Calculations on the etch step I2(g) → I (on a further Si) + I (on a further Si), with the surface's Si-Si parted, and Si-H formed (the first reaction of I2 near the Si-Si back bond of (*Si)(*SiH)2SiI) on hydrogen-terminated silicon (110) with one Si-H bond per top-layer atom (1.25 nm² cell) with rev-vdW-DF2//r2SCAN+rVV10 (remark: not checked against measurements) yield a ΔE_ads prior to reaction (< 0 when bound) of -0.50 eV and a reaction energy from separated reactants to product of 0.68 eV. With r2SCAN, we obtain for C on Al's site next to Si on Al's site in α-Al2O3 (R-3c) (charge -1, C1 symmetry, atom: the defect's Si, with 3 O and 1 C as neighbours) a maximum eigenvalue of the atom's 3×3 on-site Hessian block (all other atoms frozen) of 58.3 eV/Å², a second-largest eigenvalue of the single-atom Hessian (all other atoms frozen) of 52.6 eV/Å² and a smallest eigenvalue of the on-site force-constant matrix with all other atoms held fixed of 33.2 eV/Å². Calculations on the etch step (*NH)2(*O)SiF + HF(g) + HF(g) → (*NH)2SiF2 + *OH + HF(g) (HF breaking the Si-O back bond, with a second HF as the proton's relay; NH in place of two of the site's O neighbours) on α-cristobalite SiO2(101) with 4.9 single silanols per nm² (1.63 nm² cell) with HSE06-D3(BJ)//r2SCAN+rVV10 (remark: r2SCAN+rVV10 missed its lab check on barriers; a higher saddle may lie on the way; the saddle covers only a later part of the step; the saddle covers only part of the step) yield a reverse activation energy relative to the adsorbed products of 1.25 eV. With CCSD(T)//ωB97X-D3(BJ), we obtain for the gas-phase ion-pair formation e⁻ + HfCl3(OEt) → HfCl3⁻ + OEt⁺ (rearranged) + e⁻ (remark: not checked against measurements) a thermodynamic energy threshold E_thr at 0 K of 10.33 eV. With LAK on r2SCAN geometries, we obtain for a metal with a share of the trapped electrons at an O vacancy holding one H (charge -1; with two electrons trapped on metals) in non-crystalline In-Zn oxide of metal composition In:Zn = 1:3 (remark: such values missed their lab check; a learned potential made the glass; most sites may ionize in a larger cell; some sites aren't minima in HSE06; some sites include a lasting rearrangement of the glass; most sites are probably less stable than at charge +1) a mean absolute ⁶⁷Zn quadrupolar coupling constant C_Q over 25 sites where that atom is Zn of 27.8 MHz, a minimum magnitude of the ⁶⁷Zn quadrupolar coupling constant C_Q over 25 sites where that atom is Zn of 11.7 MHz, a largest absolute ⁶⁷Zn NQCC (C_Q) of 25 sites with Zn in that position of 45.5 MHz, a 1σ scatter of absolute ⁶⁷Zn C_Q values over 25 sites occupied by Zn of 10.6 MHz, an average absolute quadrupolar coupling constant C_Q of Zn-67, 7 sites bonded to 2 O of 41.4 MHz and a ⁶⁷Zn NQCC magnitude abs(C_Q), averaged over the 3 sites where it is bonded to 2 O and 1 H of 23.7 MHz. With HSE06, we obtain for substitutional lithium on the gallium site in ordered Ga₀.₂₅Al₀.₇₅P (No. 215) (an ordered alloy) (remark: not converged with the cell's size) a 0–0 transition energy for electron capture starting from charge state -1 of 1.49 eV, a Franck–Condon relaxation energy on electron trapping by the -1 charge state of 0.42 eV, a ⟨ħω⟩ (e⁻ capture, initial q = -1) of 38 meV, a HR factor S, lower limit (e⁻ capture, charge state -1) of 10.9, a classical ΔEb for nonradiative electron capture at charge -1 of 0.69 eV and a peak photon energy emitted if electron capture by the -1 charge state is radiative of 1.07 eV. Calculations on an In atom (bonded to 5 O; 3.95 Å from the defect) at an O vacancy holding one H (charge -1; as H on metal; the missing O was bonded to 2 In and 1 Zn; nearest metals In at 1.5 Å, In at 1.8 Å, Zn at 2.1 Å, Ga at 3.3 Å and Zn at 3.5 Å) in low-density a-InGaZnO₄ (ρ = 5.24 g/cm³) with LAK on r2SCAN geometries (remark: such values missed their lab check, which had only other elements; a learned potential made the glass; it may ionize in a larger cell; metals trap two of the electrons, and in HSE06 such forms are almost never as stable as charge +1) yield a quadrupole coupling constant C_Q of ¹¹⁵In of -323 MHz. Calculations on an In atom (with a share of the trapped electrons; neighbours O at 2.10, 2.17 and 2.21 Å; nearest metal In at 2.82 Å; 3.06 Å from the defect) at interstitial H (charge -1; as a hydroxyl; nearest metals In at 2.6 Å, In at 2.8 Å, In at 2.8 Å, In at 2.8 Å and In at 2.8 Å) in non-crystalline In-Zn oxide of metal composition In:Zn = 5:1 with r2SCAN (remark: not checked against measurements; a learned potential made the glass; it may ionize in a larger cell; metals trap two of the electrons, and in HSE06 such forms are almost never as stable as charge +1; includes a lasting rearrangement of the glass; without the cell's charged background, about 0.2 eV higher per unit of positive charge; with the core hole its sign may differ) yield an initial-state In 1s binding energy relative to the average for indium in the defect-free film of 0.39 eV and an initial-state In 1s core-level shift (CLS) from the same atom's binding energy in the pristine structure of -0.32 eV.